{"compound": "In-Ga-Zn oxide (amorphous, 1:4:1 metal atomic ratio)", "system": "O atom (of a hydroxyl; neighbours Ga at 1.94 Å (which has 5 O), In at 2.36 Å (6 O); H at 0.968 Å; 0.97 Å from the defect) at interstitial H (charge -1; as a hydroxyl; nearest metals Ga at 2.4 Å, Ga at 2.7 Å, In at 2.8 Å, In at 3.0 Å and Ga at 3.1 Å)", "method": "LAK on r2SCAN geometries", "remark": "such values missed their lab check; a learned potential made the glass; metals trap two of the electrons, and in HSE06 such forms are almost never as stable as charge +1; the sign means little, as η is near 1", "nuclear quadrupole coupling constant C_Q of ¹⁷O [MHz]": 7.18, "quadrupole asymmetry parameter η": 0.95}
{"compound": "amorphous In-Ga-O with In:Ga = 2:1", "system": "O atom (bonded to 1 In and 3 Ga; to 1 In and 2 Ga without the defect; 3.05 Å from the defect) at interstitial H (charge -1; as a hydroxyl; nearest metals In at 2.4 Å, Ga at 2.4 Å, In at 2.6 Å, In at 2.6 Å and In at 3.1 Å)", "method": "HSE06 on r2SCAN geometries", "remark": "such values missed their lab check; a learned potential made the glass; metals trap two of the electrons, and in HSE06 such forms are almost never as stable as charge +1; includes a lasting rearrangement of the glass", "nuclear quadrupole coupling constant C_Q of ¹⁷O [MHz]": 4.17}
{"compound": "slab model of the antipolar orthorhombic Pbca Hf0.5Zr0.5O2 (001) surface (free-standing, 6 cation layers)", "system": "hkl for a 10.0 × 5.2 × 5.1 Å cell, Hf/Zr planes alternating, 2 × (O → 2 F) per face per 53 Å²", "method": "r2SCAN+rVV10", "remark": "not checked against measurements; the k-mesh can miss a band edge", "ionisation energy I (mean of top and bottom faces) [eV]": 8.50, "average electron affinity (EA) of the top and bottom surfaces [eV]": 3.80, "calculated E_gap (counting any surface states) [eV]": 4.7}
{"compound": "(001)-oriented silicon (2×1 surface, bare apart from the active site)", "system": "band of the bend of SiH bonded to two Ge and Si (the higher in wavenumber of 2 such; one mode per cell) at the reacting site after the step SiH2* → SiH* + H* (bridging neighbouring atoms of two dimers in one row (Ge and Ge)), computational cell 2.4 nm² in area", "method": "r2SCAN+rVV10", "remark": "not checked against measurements; the product may have lower forms", "IR intensity per cell with the field normal to the surface [km/mol]": 0.0}
{"compound": "α-quartz SiO2", "space_group": "P3221", "system": "Al on Si's site next to interstitial Li, in its lowest form at each charge", "method": "HSE06", "remark": "not checked against measurements", "lowest eigenvalue of the elastic dipole tensor in charge state 0 (positive for lattice expansion) [eV]": 1.2, "second-largest principal component of the elastic dipole tensor for charge state 0 (positive if the defect expands the lattice) [eV]": 2.1, "maximum eigenvalue of the elastic dipole tensor Pij for q = 0 (positive = expansive) [eV]": 5.2}
{"compound": "amorphous In-Zn-O with In:Zn = 1:5", "system": "H atom (neighbours Zn at 1.64 Å (which has 3 O), Zn at 1.81 Å (3 O); nearest O at 2.67 and 2.72 Å) at an O vacancy holding one H (charge -1; as H on metal; the missing O was bonded to 2 In and 2 Zn; nearest metals Zn at 1.8 Å, Zn at 2.0 Å, In at 2.3 Å, In at 2.7 Å and Zn at 3.4 Å)", "method": "r2SCAN", "remark": "such values missed their lab check, which had only other elements; a learned potential made the glass; it may ionize in a larger cell; metals trap two of the electrons, and in HSE06 such forms are almost never as stable as charge +1", "C_Q(²H) [MHz]": 0.060, "quadrupole asymmetry parameter η": 0.30}
{"compound": "θ-Al2O3", "space_group": "C2/m", "system": "N on O's site next to a vacancy of O, charge 0, spin 1/2, on the O site with 3 Al at a mean 1.83 Å and the O site with 4 Al at a mean 1.93 Å, about Cs symmetry, nucleus: O with 3 Al at 1.75 to 1.87 Å, 3.41 Å from the atom with the most spin, mean of 2 alike", "method": "HSE06", "remark": "this charge is never the stable one", "p-projected spin magnetization within the atom's PAW sphere [electrons]": 0.008}
{"compound": "In-Ga-Zn oxide (amorphous, 10:1:1 metal atomic ratio)", "system": "O atom (bonded to 3 In and 1 Ga; 2.77 Å from the defect) at an O vacancy holding one H (charge -1; as H on metal; the missing O was bonded to 4 In; nearest metals In at 2.0 Å, In at 2.5 Å, In at 2.5 Å, Ga at 2.7 Å and In at 3.2 Å)", "method": "r2SCAN", "remark": "not checked against measurements; a learned potential made the glass; it may ionize in a larger cell; metals trap two of the electrons, and in HSE06 such forms are almost never as stable as charge +1; includes a lasting rearrangement of the glass; without the cell's charged background, about 0.2 eV higher per unit of positive charge; with the core hole its sign may differ", "initial-state O 1s core-level binding energy shift relative to the O average in the defect-free film [eV]": -0.32, "initial-state O 1s core-level shift (CLS) from the same atom's binding energy in the pristine structure [eV]": -0.26}
{"compound": "Si–Si bond breaking by NH3 attack on Si(SiH3)2(OH)-SiH3 in water (cluster model for Si)", "system": "associative pathway, 3 additional explicit waters, etchant concentration 1 mol/L", "method": "ωB97M-V/C-PCM//B3LYP-D4", "remark": "this method missed its lab check", "Gibbs energy change ΔG for forming the prereaction complex from the separated reactants at 25 °C [kJ/mol]": 21.4, "G(first intermediate, adduct) − G(separated reactants) at 25 °C [kJ/mol]": 57.8, "ΔG(separated reactants → Int2) at 25 °C, with the bond cleaved and a new substituent on the central atom [kJ/mol]": 110.9, "free energy of the H-transfer transition state TS3 relative to the isolated reactants at 25 °C [kJ/mol]": 113.5, "product-complex free energy at 25 °C, referenced to the free reactants [kJ/mol]": -32.1}
{"compound": "In-Ga-Zn oxide (amorphous, 2:1:3 metal atomic ratio)", "system": "O atom (bonded to 1 In, 2 Ga and 1 Zn; 2.94 Å from the defect) at interstitial H (charge +1; as a hydroxyl; nearest metals In at 2.6 Å, Ga at 2.6 Å, In at 2.7 Å, In at 3.1 Å and In at 3.2 Å)", "method": "HSE06 on r2SCAN geometries", "remark": "such values missed their lab check; a learned potential made the glass; includes a lasting rearrangement of the glass", "nuclear quadrupole coupling constant C_Q of ¹⁷O [MHz]": 3.47}
{"compound": "RuH(PF3)2(ads) → Ru(PF3)2(ads) + H(ads) on RuAl(110) with mixed Al/Ru termination", "method": "optB88-vdW//rev-vdW-DF2", "remark": "the same calculation in rev-vdW-DF2 missed its lab check; the saddle has no imaginary mode on a rigid slab", "Ea from the adsorbed reactant [eV]": 0.05}
{"compound": "gas-phase oxidative addition of CH4 to Pt(CH3)2(CO) to form PtH(CH3)3(CO)", "method": "ωB97X-D3(BJ)", "remark": "a species has a lower, rearranged form", "molar reaction entropy ΔrS at T = 298 K and p = 1 bar [J/(mol K)]": -139.9, "zero-point energy correction to the reaction enthalpy [kJ/mol]": 3.8}
{"compound": "gallium arsenide", "system": "Pt interstitial, neutral defects, 1 × 10²⁰ cm⁻³, 300 K, RTA", "method": "PBEsol (partly with r2SCAN force constants) + T-matrix and Boltzmann transport", "remark": "the same calculation in r2SCAN missed its lab check; rough, as an atom is too loosely held to be harmonic", "phonon frequency at 50% cumulative lattice thermal conductivity [THz]": 1.7, "mean free path below which phonons carry 50% of the heat [nm]": 64}
{"compound": "clean nickel (111) surface", "system": "ordered monolayer of the alcohol C8H18O (R-OH → RO* + ½ H2, R = octyl), 5.5 molecules/nm², 2 per cell", "method": "BEEF-vdW on rev-vdW-DF2 geometries", "remark": "not checked against measurements", "reaction energy per molecule relative to the uncoated surface and gas-phase molecules (negative = favorable) [eV]": -0.52, "work function of the surface without the monolayer [eV]": 5.28}
{"compound": "In2O3:Zr (Ia-3, [Zr] = 4.8×10²⁰ cm⁻³, 1.56% of In sites)", "system": "neutral dopant in a periodic supercell, site coordinated by 6 O, undoped r2SCAN lattice parameters, site symmetry 2, without SOC", "method": "r2SCAN", "remark": "not checked against measurements; another form is close in energy, and other methods may prefer it", "doping-induced shift of the lowest sublevel of the split valence band edge [eV]": -0.153, "Bloch spectral weight of the lowest level of the split VBM [%]": 10, "shift of the second-lowest VBM sublevel (doped − undoped) [eV]": -0.012, "Bloch spectral weight of the second level of the split VBM in order of increasing energy [%]": 87}
{"compound": "the gas-phase dissociative ionization e⁻ + MnCpF → MnCp + F⁺ + 2 e⁻", "method": "CCSD(T)//ωB97X-D3(BJ)", "remark": "not checked against measurements", "thermodynamic threshold energy at 0 K [eV]": 22.79}